Simulation summary

- regular Si-Si bond site near the interface in model 3 of the SiO₂/Si(001) stack, 1.6 Å into the Si from interface 1, total charge 0, reaction: Si-Si + H2S → Si-SH + H-Si: r²SCAN+rVV10 (remark: one path at one site in one model; an end point may not be fully relaxed; more than one step, with one saddle converged; not checked against measurements) transition-state energy, ETS, with the bare neutral site and H₂S in the gas phase as the energy zero 2.46 eV